| Crystal | Symmetry | Theory | Remark | Mixing enthalpy with respect to Imm2 SnGe and Imm2 SnSi [meV/atom] |
|---|---|---|---|---|
| Sn6SiGe5 | Cm | SCAN+rVV10 | doubtful: it includes the strain energy of another functional's geometry | -0.899 |
| Sn3Si2Ge | Cm | SCAN+rVV10 | doubtful: it includes the strain energy of another functional's geometry | 14.65 |